Computed values

| formula | case | theory | remark | result |
|---|---|---|---|---|
| amorphous indium zinc oxide with an atomic In:Zn ratio of 1:2 | hydroxyl's O at an O vacancy holding two H (charge +2) | r2SCAN ΔSCF | a learned potential made the glass | 1σ scatter in ΔE<sub>B</sub>(O 1s) over 7 sites 0.39 eV |
| a-InGaZnO<sub>4</sub> (low density, 5.24 g/cc) | hydroxyl's O at interstitial H (charge -1; with two electrons trapped on metals) | r2SCAN ΔSCF | a learned potential made the glass; some sites may ionize in a larger cell; some sites aren't minima in HSE06; most sites include a lasting rearrangement of the glass; most sites are probably less stable than at charge +1 | 1σ scatter in ΔE<sub>B</sub>(O 1s) over 34 sites 0.41 eV |
| amorphous gallium zinc oxide with an atomic Ga:Zn ratio of 1:5 | O atom (of those within 4 Å) whose 1s level changes most at interstitial H (charge -1) | LAK ΔSCF on r2SCAN geometries | not checked against measurements; a learned potential made the glass; some sites include a lasting rearrangement of the glass; most sites probably have a lower form | 1σ scatter in ΔE<sub>B</sub>(O 1s) over 27 sites 0.48 eV |
| amorphous gallium zinc oxide with an atomic Ga:Zn ratio of 1:2 | O atom (of those within 4 Å) whose 1s level changes most at an O vacancy holding one H (charge -1; with two electrons trapped on metals) | HSE06 ΔSCF on r2SCAN geometries | not checked against measurements; a learned potential made the glass; some sites may ionize in a larger cell; some sites include a lasting rearrangement of the glass; most sites are probably less stable than at charge +1 | 1σ scatter in ΔE<sub>B</sub>(O 1s) over 23 sites 0.35 eV |
| amorphous In-Ga-Zn oxide (In:Ga:Zn = 1:3:6) | hydroxyl's O at interstitial H (charge +1) | LAK ΔSCF on r2SCAN geometries | a learned potential made the glass; some sites aren't minima in HSE06; some sites include a lasting rearrangement of the glass | 1σ scatter in ΔE<sub>B</sub>(O 1s) over 31 sites 0.46 eV |